Calculated properties

Q: What does transition-state theory on HSE06-D3(BJ)//r²SCAN+rVV10 give for the reaction O-H* + HfCp2Me2 → O-Hf(C5H5)Me2* + CpH (HfCp2Me2 = bis(cyclopentadienyl)dimethylhafnium) on amorphous Ta2O5 with 4.7 OH per nm² (1.27 nm² cell, gas at 10 Pa) (remark: r2SCAN+rVV10 missed its lab check on sticking probabilities; one patch of a glass that a learned potential made; the slab has a lower form; with estimated vibrations)?
A: The log10 of the net rate per site in s⁻¹, ignoring competing reactions (150 °C) is -4.6, the log10 of the net rate per site in s⁻¹, ignoring competing reactions (250 °C) is -2.1, the log10 of the net rate per site in s⁻¹, ignoring competing reactions (350 °C) is -2.0 and the log10 of the net rate per site in s⁻¹, ignoring competing reactions (450 °C) is -2.1.

Q: What does harmonic transition-state theory on RPBE//rev-vdW-DF2 give for the reaction cyclo[CH(O)CHCHCHCH]* → CHCHCHCHCHO* on Mo(110)?
A: The log10 of the forward rate constant in s⁻¹ (200 °C) is 5.5, the log10 of the forward rate constant in s⁻¹ (300 °C) is 6.8, the log10 of the forward rate constant in s⁻¹ (400 °C) is 7.8 and the log10 of the backward rate constant in s⁻¹ (300 °C) is 3.0.

Task: estimate the rev-vdW-DF2 result for hexagonal zirconium monophosphide (space group P6₃/mmc) (remark: not checked against measurements).
Answer: harmonic free energy of formation at 200 °C (from solid Zr and black phosphorus) -1.427 eV/atom, harmonic free energy of formation at 300 °C (from solid Zr and black phosphorus) -1.420 eV/atom and harmonic free energy of formation at 400 °C (from solid Zr and black phosphorus) -1.413 eV/atom

Task: estimate the harmonic transition-state theory on optB88-vdW//rev-vdW-DF2 result for the reaction cyclo[C(CH3)(O)CHCHCHCH]* → CH3C(O)CHCHCHCH* on Ir(211) (remark: the same calculation in rev-vdW-DF2 missed its lab check on barriers).
Answer: log10 of the forward rate constant in s⁻¹ (200 °C) 2.7, log10 of the forward rate constant in s⁻¹ (300 °C) 4.5, log10 of the forward rate constant in s⁻¹ (400 °C) 5.9 and log10 of the backward rate constant in s⁻¹ (300 °C) 2.7

Q: What does r²SCAN+rVV10 give for one HF molecule in Si₂₈B₂₄N₅₄C₈H₁₀ model of amorphous SiBCN with 8 at.% hydrogen (single-cell bottleneck, center-to-nearest-atom distance 2.05 Å in the pristine glass, closest approach 2.08 Å between H and N, evaluated at the transition state) (remark: the glass is a bond-switching model; for the intact gas, which may also react with the glass; the gas reacts beyond the saddle)?
A: The harmonic wavenumber of the guest with the glass held still (highest mode) is 3610 cm-1, the harmonic wavenumber of the guest with the glass held still (2nd highest mode) is 730 cm-1, the harmonic wavenumber of the guest with the glass held still (3rd highest mode) is 300 cm-1, the harmonic wavenumber of the guest with the glass held still (4th highest mode) is 170 cm-1 and the harmonic wavenumber of the guest with the glass held still (5th highest mode) is 90 cm-1.

Task: estimate the r²SCAN+rVV10 result for XeF₂(ads) on bare α-phase Al₂O₃(0001) (molecularly adsorbed at 0.73 per nm²) (remark: at best metastable, as a reacted form is lower in r2SCAN+rVV10).
Answer: net Bader charge on the adsorbate -0.10 e and vacuum level shift on adsorption -0.02 eV

Q: What does r²SCAN + Boltzmann transport with a constant mean free path give for hexagonal Ga1 Mg1 Y1 (space group P6̄2m) (cell and coordinates from the r²SCAN meta-GGA) (remark: not checked against measurements)?
A: The transverse orbital magnetoresistance Δρ/ρ (averaged over three axes, with field times mean free path at 100 T nm) is 2.4 %, the transverse orbital magnetoresistance Δρ/ρ (averaged over three axes, with field times mean free path at 1000 T nm) is 110 %, the longitudinal orbital magnetoresistance Δρ/ρ (averaged over three axes, with field times mean free path at 100 T nm) is 0.72 % and the longitudinal orbital magnetoresistance Δρ/ρ (averaged over three axes, with field times mean free path at 1000 T nm) is 13 %.

Task: estimate the r2SCAN result for a Ga atom (bonded to 4 O; 3.84 Å from the defect) at an O vacancy (charge 0; the missing O was bonded to 3 Ga; nearest metals Ga at 1.5 Å, Ga at 1.7 Å, Ga at 2.0 Å, Ga at 2.8 Å and Ga at 3.1 Å) in amorphous Ga2O3 (remark: such values missed their lab check; a learned potential made the glass).
Answer: quadrupole coupling C_Q of ⁷¹Ga 3.2 MHz and field-gradient asymmetry η 0.64

Q: What does PBEsol give for monoclinic P21/c Hf₀.₅Zr₀.₅O₂ doped with 6.25% Ge on the cation sites (epitaxially strained to the (001) plane of the polar phase at +1% biaxial strain, in its own lowest-energy orientation, single Hf₁₅Zr₁₅Ge₂O₆₄ SQS) (remark: not checked against measurements)?
A: The shortest edge of the pseudocubic cell is 5.064 Å, the middle edge of the pseudocubic cell is 5.136 Å and the longest edge of the pseudocubic cell is 5.320 Å.

Q: What does harmonic transition-state theory on rev-vdW-DF2 give for CH₃CH₂CH₂(ads) → CH₃CHCH₂(ads) + H(ads) on Si-terminated Mo₃Si(110) (remark: this method missed its lab check on barriers)?
A: The log10 of the forward rate constant in s⁻¹ (200 °C) is 2.6, the log10 of the forward rate constant in s⁻¹ (300 °C) is 4.4, the log10 of the forward rate constant in s⁻¹ (400 °C) is 5.7 and the log10 of the backward rate constant in s⁻¹ (300 °C, per site at unit coverages) is 10.4.

Q: What does binary-encounter-Bethe (BEB) theory on Hartree-Fock orbitals with an ωB97M-V threshold give for gaseous Y(NH2) (name: amidoyttrium) (remark: not checked against measurements; Hartree-Fock's electronic state may differ from DFT's)?
A: The electron-impact ionization rate coefficient (Maxwellian electrons, kT = 2 eV) is 3.5e-15 m³/s, the electron-impact ionization rate coefficient (Maxwellian electrons, kT = 3 eV) is 1.3e-14 m³/s, the electron-impact ionization rate coefficient (Maxwellian electrons, kT = 5 eV) is 4.1e-14 m³/s and the electron-impact ionization rate coefficient (Maxwellian electrons, kT = 10 eV) is 1.2e-13 m³/s.

Q: What does rev-vdW-DF2 give for the reaction Mo((CH3)3CN)* → Mo(CH3C(CH2)(CH3)N)* + H* on Si-terminated Mo5Si3(110) (remark: this method missed its lab check)?
A: The activation barrier from the adsorbed reactant is 2.04 eV.

Task: estimate the transition-state theory on HSE06-D3(BJ)//r²SCAN+rVV10 result for the reaction MoCl5 → MoCl5* (between the inhibitors) at a full inhibitor layer of acetic acid (bound by AcOH + OH* → C2H3O2* + H2O; 5.7 per nm²), less one molecule per cell, on wurtzite CoO(0001) with 5.7 bridging OH per nm² (a model of cobalt's native oxide) (1.40 nm² cell, gas at 10 Pa) (remark: not checked against measurements; from a constrained structure, not a true saddle; its electronic state is in doubt; the product can fall back, so it assumes a further step that takes 1 s; the top may be a constrained point on the way into the layer; with estimated vibrations).
Answer: log10 of the net rate per site in s⁻¹, ignoring competing reactions (250 °C) -1.9, log10 of the net rate per site in s⁻¹, ignoring competing reactions (400 °C) -4.5 and log10 of the net rate per site in s⁻¹, ignoring competing reactions (550 °C) -6.0

Task: estimate the HSE06 on r²SCAN geometries result for an O atom (neighbours Ga at 1.83 Å (which has 4 O), Ga at 1.86 Å (3 O), Zn at 2.07 Å (4 O); 2.73 Å from the defect) at an O vacancy (charge +1; the missing O was bonded to 3 Ga; nearest metals Ga at 1.6 Å, Ga at 1.9 Å, Ga at 2.2 Å, Zn at 3.4 Å and Ga at 3.5 Å) in amorphous gallium-zinc oxide (2:1 Ga:Zn) (remark: a learned potential made the glass; this form is never the stable one in HSE06).
Answer: net s spin on the atom (in its PAW sphere) 0.004 electrons and net p spin on the atom (in its PAW sphere) 0.053 electrons

Task: estimate the HSE06 on r²SCAN geometries result for GaAs (F-43m) with Sn replacing 3.12% of the Ga atoms (6.9×10²⁰ cm⁻³) (periodic neutral impurities, r2SCAN lattice of the undoped host, spin-orbit coupling neglected) (remark: not checked against measurements).
Answer: band velocity relative to the undoped band's (corrected for the array's band folding, at the Fermi surface) 0.97, spectral weight kept by the unfolded band (at the Fermi surface) 79 %, share of the band on Sn (at the Fermi surface) 11 % and share of the band on the replaced atom before doping (at the Fermi surface) 1.9 %

Task: estimate the PBEsol result for the band of the rock of GeH3 bonded to Ge (mixed with the rock of GeH3 bonded to Si; 2 modes per cell) at the reacting site after the step Ge2H6(g) → GeH3* + GeH3* (at neighbouring atoms of two dimers in one row (bare Si and bare Ge)) on (2×1) Si(001) with H termination everywhere else (2.4 nm² per periodic cell) (remark: the product may have lower forms).
Answer: harmonic wavenumber (intensity-weighted mean) 441 cm-1

Task: estimate the r²SCAN-D4//PBE0-D3(BJ) result for the gas-phase reaction Ir(iPr-amd)(C2H4)2 + NH3 → Ir(NH2)(C2H4)2 + HiPr-amd (iPr-amd: N,N'-diisopropylacetamidinato) (remark: not checked against measurements; the saddle lies below the separated products; the barrier from the reactants' complex may be much higher).
Answer: activation enthalpy at 298 K (one step, from separated reactants) -8.5 kJ/mol

Task: estimate the r²SCAN + transition-state theory with a kT/h prefactor result for a N3≡Ga• dangling bond near the SiO₂/Al₀.₂₅Ga₀.₇₅N polar-face interfaces (0.6 Å into the Al0.25Ga0.75N from interface 1, the metal face, (0001), of Al0.25Ga0.75N against SiO2, total charge 0, reaction: among the atoms of Ga• + HF, a step that breaks O-H and forms O-H) (remark: one path at one site in one model; a more direct path may be much lower; more than one step, with one saddle converged; not checked against measurements).
Answer: log10 of the zero-point-corrected reverse rate per second (at 125 °C) 8.2 and log10 of the zero-point-corrected reverse rate per second (at 400 °C) 10.4

Task: estimate the r2SCAN result for a Nᵢ center in cubic copper (Cu) (space group Fm3̄m) (P_N₂ = 1 bar, solid solution only, compounds not considered) (remark: this method missed its lab check on heats of solution).
Answer: log10 of the solubility in N atoms per host atom (100 °C) -31.0, log10 of the solubility in N atoms per host atom (400 °C) -19.2 and log10 of the solubility in N atoms per host atom (800 °C) -13.6

Task: estimate the r2SCAN result for V_O with added F near the a-Al₂O₃/a-InGaZnO₄ interface (1.6 Å into the a-InGaZnO₄ from interface 2) (remark: one site in one model; includes a wider rearrangement of the stack; a lower structure may be missing; not checked against measurements).
Answer: binding energy (positive if bound) relative to interstitial F 6.3 Å into the amorphous InGaZnO4 (Fermi level at the VBM of amorphous InGaZnO4) 0.49 eV, binding energy (positive if bound) relative to interstitial F 6.3 Å into the amorphous InGaZnO4 (Fermi level at mid-gap of amorphous InGaZnO4) 1.27 eV and binding energy (positive if bound) relative to interstitial F 6.3 Å into the amorphous InGaZnO4 (Fermi level at the CBM of amorphous InGaZnO4) 1.27 eV

Task: estimate the ωB97X-D3(BJ) result for the gas-phase ligand exchange BCl3 + Zn(C2H5)2 → BCl2CH2CH3 + Zn(C2H5)Cl.
Answer: activation entropy at 298 K and 1 bar (from separated reactants, singlet path) -174.1 J/(mol K) and zero-point contribution to the activation enthalpy (from separated reactants, singlet path) 2.4 kJ/mol

Q: What does r²SCAN + a wind-force scattering model give for the exchange of a host Si atom with a neighboring Si vacancy in hexagonal pentatitanium trisilicide (Ti₅Si₃) (space group P6₃/mcm) (jump vector (-0.22, 0, 0.5) in fractional coordinates, jump length 3.02 Å) (remark: this method missed its lab check; may be far off, as the crystal has few carriers; not relaxed in its magnetic state; its sign is often wrong in transition metals)?
A: The electron-wind coefficient K, the wind's effective charge times the resistivity (negative if pushed along the electron flow) (current along the jump) is -197 μΩ cm, the electron-wind coefficient K, the wind's effective charge times the resistivity (negative if pushed along the electron flow) (current along c) is -365 μΩ cm and the electron-wind coefficient K, the wind's effective charge times the resistivity (negative if pushed along the electron flow) (current across c) is 228 μΩ cm.

Task: estimate the ωB97M-V//r²SCAN+rVV10 result for the reaction WF6 → WF5* + F* at a full inhibitor layer of acetic acid (bound by AcOH + OH* → C2H3O2* + H2O; 3.4 per nm²), less one molecule per cell, on amorphous SiO₂ with 4.1 OH per 100 Å² of surface (in-plane cell area 1.45 nm²) (remark: not checked against measurements; one patch of a glass that a learned potential made; the slab has a lower form).
Answer: transition-state energy (relative to the separated reactants) 0.90 eV, activation barrier (from the adsorbed state) 1.28 eV, shift of the transition-state energy by the inhibitor (inhibited less uninhibited surface, each at its best site) 0.57 eV and reaction energy (from the separated reactants to the adsorbed products) -0.15 eV

Task: estimate the LAK on r²SCAN geometries result for an O atom (bonded to 2 In and 2 Zn; 3.66 Å from the defect) at an O vacancy holding one H (charge +1; as H on metal; the missing O was bonded to 1 In and 3 Zn; nearest metals Zn at 1.6 Å, Zn at 2.3 Å, In at 2.3 Å, Zn at 2.9 Å and Zn at 3.6 Å) in amorphous indium-zinc oxide (1:2 In:Zn) (remark: such values missed their lab check; a learned potential made the glass; includes a lasting rearrangement of the glass).
Answer: quadrupole coupling C_Q of ¹⁷O -2.49 MHz

Q: What does r2SCAN give for interstitial C at the coincidence interface of C54 TiSi2(001) with Ta-terminated WC-type TaN(0001) (1 solute atom/1.38 nm², supercell matching 7:19 surface cells, rotation θ = 4.2°, ε(TaN) = -1.2%, -1.8%, with a < b < c) (remark: this method missed its lab check; an idealized interface, with no sites tried inside the TaN; the host has moments that may be an artifact; the conductor would break within itself first)?
A: The Rice-Wang change in the work of separation per solute atom (negative if embrittling) (solute on the TaN fracture surface) is -0.10 eV and the change in the work of separation per area (solute on the TaN fracture surface) is -0.01 J/m².

Task: estimate the B3LYP-D4/C-PCM result for the first transition state in the aqueous cleavage of the Si-N bond of Si(OH)2-NH in the ring Si(OH)2NH(SiH2NH) (a cluster model of silicon nitride) by acid hydrolysis with H3O⁺ (3 further explicit waters, etchant at 1 mol/L, associative path; at this point: Si-O forms).
Answer: Si-N distance (bond to the leaving group) 1.715 Å, magnitude of the imaginary frequency 33 cm-1, Si-O distance (forming bond) 2.551 Å and angle between the forming bond and the bond to the leaving group 82 degrees

Q: What does rev-vdW-DF2 give for the reaction P2* → 2 P* on Al-terminated Al₃Ti(110) (remark: this method missed its lab check)?
A: The activation barrier from the adsorbed reactant is 0.39 eV.

Q: What does HSE06 on r²SCAN geometries give for an O atom (bonded to 1 In, 1 Ga and 1 Zn; 2.67 Å from the defect) at an O vacancy holding one H (charge -1; as H on metal; the missing O was bonded to 1 In, 1 Ga and 2 Zn; nearest metals Zn at 1.9 Å, Zn at 2.1 Å, In at 2.7 Å, Ga at 2.7 Å and Zn at 3.1 Å) in amorphous form of InGaZnO₄ (remark: such values missed their lab check; a learned potential made the glass; metals trap two of the electrons, and in HSE06 such forms are almost never as stable as charge +1)?
A: The quadrupole coupling C_Q of ¹⁷O is 5.15 MHz.

Q: What does LAK on r²SCAN geometries give for a Zn atom (neighbours O at 1.93, 1.98 and 2.02 Å; nearest metal Zn at 2.93 Å; 1.89 Å from the defect) with the most spin in its sphere at an O vacancy (charge +1; the missing O was bonded to 4 Zn; nearest metals Zn at 1.9 Å, Zn at 1.9 Å, Zn at 2.7 Å, Zn at 2.7 Å and Zn at 3.4 Å) in a-InGaZnO (In:Ga:Zn = 1:1:4) (remark: a learned potential made the glass; it may ionize in a larger cell; this form is never the stable one in HSE06)?
A: The net s spin on the atom (in its PAW sphere) is 0.090 electrons, the net p spin on the atom (in its PAW sphere) is 0.069 electrons and the net d spin on the atom (in its PAW sphere) is -0.008 electrons.

Task: estimate the ωB97M-V//ωB97X-D3(BJ) result for gaseous MoMeF2 (name: difluoro(methyl)molybdenum) (remark: the doublet is spin-contaminated, so the true gap may differ much).
Answer: electronic energy of the doublet relative to the quartet 0.52 eV

Q: What does LDA give for wurtzite-type GaN containing Ti at 12.5% of cation sites and charge-balancing cation vacancies at 4.17% of cation sites (0 GPa, one Ga₄₀Ti₆N₄₈ quasirandom supercell, spatially uniform +P to −P switching through P6_3/mmc) (remark: the same calculation in r2SCAN+rVV10 missed its lab check; real films switch at far lower fields)?
A: The intrinsic coercive field from the path's steepest slope (forward) is 29.4 MV/cm and the intrinsic coercive field from the path's steepest slope (backward) is 26.4 MV/cm.

Task: estimate the PBE0-D3(BJ)//ωB97X-D3(BJ) result for the reaction La(SiH₃)Cl₂(g) + e⁻ → LaCl₂⁺(g) + SiH₃(g) + 2e⁻ (remark: not checked against measurements).
Answer: thermochemical threshold energy at 0 K 8.26 eV